Computed values

Compound & Symmetry & System & Theory & Remark & Result \\
\hline
H interstitial defect in amorphous Ga$_{2}$O$_{3}$ & - & 180-atom sample no. 8, Fermi level at the conduction band minimum, against ½H2 & HISS & a learned potential made the glass; the activation energy is too high, to judge by measurements; the highest saddle's energy is only estimated & lowest formation energy plus long-range migration barrier (charge +1) 1.79 eV \\
HF$_{2}$⁻-induced splitting of TaO(OH)$_{2}$-OTaO(OH)$_{2}$ (Ta$_{2}$O$_{5}$ model cluster) at its Ta–O bond under aqueous conditions & - & 3 further explicit waters, etchant at 1 mol/L, a path on which the metal first binds the new group & ωB97M-V/SMD//B3LYP-D4 & this method missed its lab check; rough, as its top isn't a saddle; the metal has fewer neighbors than in many solids, so may react far more easily than its film; the metal may hold too few waters; ωB97M-V's barriers on metals are below measured ones; forms with a further bridge, which can be much lower, were left out & Gibbs energy barrier at 25 °C (largest rise from the reactants or any minimum reached first) 87.3 kJ/mol; log10 of the Eyring rate per bond in s⁻¹ (25 °C, 1 mol/L of etchant) -2.5 \\
dissociative electron capture by gaseous C$_{2}$F$_{5}$CN to give CF$_{3}$CFCN⁻ and atomic fluorine & - & parent molecule: pentafluoropropionitrile & B2GP-PLYP-D3(BJ)//ωB97X-D3(BJ) & not checked against measurements & thermochemical threshold energy at 0 K 1.82 eV \\
dissociation of WF$_{5}$Cl into WF$_{4}$Cl and F in the gas phase & - & - & PBE0-D3(BJ)//ωB97X-D3(BJ) & not checked against measurements & bond dissociation energy at 0 K 4.59 eV \\
amorphous SiO2 with 4.1 OH per nm² & - & reaction O-H* + Mo(cht)(CO)3 → O-Mo(CO)3(cht·H)* (Mo(cht)(CO)3 = tricarbonyl(cycloheptatriene)molybdenum), 1.45 nm² cell & r2SCAN+rVV10 & one patch of a glass that a learned potential made; the slab has a lower form & length of the new H-C bond in the product 1.09 Å; length of the new Mo-O bond in the product 2.16 Å \\
O$_{3}$* on hexagonal La$_{2}$O$_{3}$(0001) hydroxylated to 10.0 OH per nm² & - & coverage 0.83 per nm², intact & rev-vdW-DF2//r2SCAN+rVV10 & not checked against measurements; one of several forms of this termination; the surface is metastable, as it has a lower form & adsorption energy (negative if bound) -1.05 eV \\
substitutional W_Hf defect at the (010) 180° domain wall of Pca2_1 Hf$_{0.5}$Zr$_{0.5}$O$_{2}$ & - & with the tetragonal pattern reversed and the polar layers in register, which is locally Pbca, cations ordered in planes that alternate along c, charge +2, defect at (0, 0, 0) of the non-polar parent's cell, one defect per 53 Å² of wall & LDA on r2SCAN+rVV10 geometries & not checked against measurements; uncorrected for its images' field, which can attract the wall & binding energy to the wall (positive if they attract) -0.010 eV; size of its energy difference between the two domains 0.001 eV \\
the gas-phase dissociative electron attachment e⁻ + AsH2Br → AsH2 + Br⁻ & - & - & PBE0-D3(BJ)//ωB97X-D3(BJ) & not checked against measurements & thermochemical threshold energy at 0 K -0.62 eV \\
TiN(001)/a-Ta$_{2}$O$_{5}$/TiN(001) MIM structure & - & O atom (bonded to 2 Ta at 1.93 to 2.17 Å and 1 Ti at 2.21 Å; 2.2 Å into the amorphous Ta2O5 from the electrode's outer plane) in a stack & r2SCAN ΔSCF & atoms' shifts narrowly missed their lab check; one small model of the interface; the oxide's binding energies are probably too high & core-level O 1s binding energy (from the Fermi level, calibrated to one measured line) 531.08 eV \\
formation of [YF(H$_{2}$O)$_{7}$]²⁺ from [Y(H$_{2}$O)$_{8}$]³⁺ and F⁻ in aqueous solution with release of H$_{2}$O & - & - & ωB97M-V/SMD//B3LYP-D4 with no outer waters & this method missed its lab check; the method's mean absolute error on like measurements is 8.1 log units & log10 of the binding constant at 25 °C 18.3; standard Gibbs energy of reaction at 25 °C -104.5 kJ/mol \\
TiSi & Pnma & free-standing 0.56 nm diameter [010] nanowire, 6 atoms per repeat, as Ti3Si3 & PBEsol on rescaled r2SCAN geometries & - & largest atomic magnetic moment 0.75 μB; lowest atomic magnetic moment (negative if opposed to the largest) -0.02 μB; net sum of the atomic magnetic moments (per 6-atom cell) 1.21 μB \\
Fe-doped monoclinic Hf$_{0.5}$Zr$_{0.5}$O$_{2}$ (P21/c) with Fe on 6.25% of cation sites and charge-compensating vacancies on 1.56% of O sites & - & stress-free, one quasi-random Hf15Zr15Fe2O63 cell & LDA & not checked against measurements & energy relative to the polar Pca21 phase -45.8 meV per formula unit \\
tetragonal PbTiO$_{3}$(001) film (space group P4mm) between two short-circuited SrO-terminated SrRuO$_{3}$(001) electrodes & - & 17 cation planes thick, ending in TiO2, cubic perovskite SrRuO3 strained to fit the film, abrupt single-domain model & HSE06 band edges on the r2SCAN+rVV10 line-up & this method missed its lab check; sensitive to spin; carriers spilled into the film in r2SCAN+rVV10, so barriers and fields reflect a pinned band edge, not the interface & electron barrier (interface that the polarization points away from) 1.94 eV; electron barrier (interface that the polarization points toward) 0.47 eV; hole barrier (interface that the polarization points away from) 0.88 eV; hole barrier (interface that the polarization points toward) 2.36 eV \\
amorphous In-Ga-Zn oxide (In:Ga:Zn = 3:1:1) & - & O atom (bonded to 3 In and 1 Ga at 1.86 to 2.50 Å), defect-free, quenched sample 1 & HSE06 on r2SCAN geometries & such values missed their lab check; a learned potential made the glass & quadrupole coupling C_Q of ¹⁷O -3.44 MHz \\
α-Al$_{2}$O$_{3}$ & - & Sb at the Al position, net spin 1 μB at charge -1 and 0 μB at charge -2 & r²SCAN & - & mass-weighted displacement ΔQ between the charge states (-1/-2) 2.61 amu^½ Å; largest displacement of an atom between the charge states (-1/-2) 0.29 Å \\
bixbyite In$_{2}$O$_{3}$ & - & F-F pair (F$_{O}$–F$_{i}$), charge +1, spin 1/2, about C1 symmetry, nucleus: In with 6 O at 2.09 to 2.22 Å, 2.09 Å from the atom with the most spin & PBEsol on HSE06 geometries & - & quadrupole coupling eQVzz/h of ¹¹⁵In 188 MHz; net spin on the atom (in its Voronoi cell) 0.001 electrons \\
hydrogenated amorphous silicon nitride (SiN:H) with 20% H (modelled as Si44N62H26) & - & one triplet O2 molecule, at one cell's bottleneck, in a ring of 8 Si and 8 N atoms, centred 1.37 Å from the nearest atom of the undisturbed glass, closest contact O to H 1.90 Å & rev-vdW-DF2 on r2SCAN+rVV10 geometries & not checked against measurements; the glass is a bond-switching model; the search can miss sites where the gas takes an electron or reacts; for the intact gas, which may also react with the glass & barrier to permeation (highest point of the easiest path through the glass, relative to the free gas) 1.60 eV; barrier to diffusion (highest point of the easiest path through the glass, relative to the lowest site) 1.57 eV \\
Si$_{2}$H$_{6}$ on the (111) surface of molybdenum & - & - & detailed balance with unit sticking on RPBE//rev-vdW-DF2 & the same calculation in rev-vdW-DF2 missed its lab check on binding energies; some starts fell apart, so it may be short-lived & log10 of the desorption rate constant in s⁻¹ (200 °C) 5.6; log10 of the desorption rate constant in s⁻¹ (300 °C) 7.6; log10 of the desorption rate constant in s⁻¹ (400 °C) 8.9 \\
Hf at an W site in a-WN & - & mean over sites & r²SCAN & not checked against measurements; a learned potential made the glass & substitution energy (against bulk Hf and bulk W) -2.60 eV \\
monoclinic HfO$_{2}$ & - & interstitial Fe diffusion, path: the lowest for long-range travel, charge +3 & HSE06 & a change of spin could lower the barrier; a rival form or path lies close; not checked against measurements & migration volume (positive if pressure raises the barrier) 7.2 Å³ \\
0.25 ML O(hcp)/Ru(0001)-(2×2) & - & In atom (bonded to 3 C, and to 3 Ru of the surface) of intact adsorbed InMe3, coverage 0.99 per nm² & r2SCAN on r2SCAN+rVV10 geometries & at best metastable, as a reacted form is lower & Bader charge of In (ground state) 1.08 e; Bader charge of In (with the core hole, counting its charge) 1.28 e; adsorbate's gain of Bader electrons with the core hole (which overstates the charge transfer) 0.66 \\
CoSi$_{2}$ & Fm-3m & fluorite-type structure, under a constant hydrostatic pressure of 8 GPa, in tension along [100], other stresses relaxed, stress and strain counted from the hydrostatic state & r²SCAN & run without spin, though a magnetic state lies lower at the highest stress & distance between the Si-Si neighbours that the load stretches most (at 12.5% tensile strain) 2.952 Å \\
a-InGaZnO$_{4}$ model prepared by cooling at 3 K/ps & - & Zn atom (neighbours O at 1.95, 1.95, 1.96 and 2.00 Å; nearest metal In at 3.00 Å; 4.76 Å from the defect) at an O vacancy (charge +1; the missing O was bonded to 2 Ga and 1 Zn; nearest metals Ga at 1.8 Å, Zn at 2.0 Å, Ga at 2.6 Å, Ga at 3.0 Å and Zn at 3.5 Å) & r²SCAN & a learned potential made the glass; this form is never the stable one in HSE06 & net s spin on the atom (in its PAW sphere) 0.003 electrons; net p spin on the atom (in its PAW sphere) 0.002 electrons; net d spin on the atom (in its PAW sphere) 0.004 electrons \\
TaC & Fm-3m & Co at the C position, rich limits set by the pure elements or spontaneous vacancies, ignoring other compounds & PBEsol on r2SCAN geometries & not checked against measurements & solution energy (Ta-rich, Co from bulk Co) 2.36 eV; solution energy (C-rich, Co from bulk Co) 2.78 eV \\